Within DFT-r2SCAN, Ca2Sc4Bi3O2 in I4/mmm is found to have an interband ε2 (3 eV) of 10 and an interband ε2 (5 eV) of 8.6.

Within r2SCAN+rVV10, SnSbAs2 in Cm is found to have an interband ε2 (3 eV) of 16 and an interband ε2 (5 eV) of 3.9.

BiAgPt in F-43m was studied in DFT-r2SCAN, where its interband ε2 (3 eV) equals 18 and its interband ε2 (5 eV) equals 5.6.

Within DFT-r2SCAN, In4PtRhLa2 in Amm2 is found to have an interband ε2 (3 eV) of 14 and an interband ε2 (5 eV) of 7.8.